DFT results

We ran RPBE ΔSCF on r²SCAN+rVV10 geometries on a surface Co atom (bonded to 9 Co, and to W of the adsorbate; 0.2 Å below the adsorbate-free surface's top heavy atom) beside reacted WCl6 (split into Cl4W (on Co) and 2 × Cl (on Co)) on bare Co(0001) (coverage 1.19 per nm²) (remark: its lab check passed, but had no case like this; its calibration, in a metal, may not carry over; other products may be lower; about the mean of a spin-split line) and found that its core-level Co 2p3/2 binding energy (from the Fermi level, calibrated to one measured line) is 778.63 eV.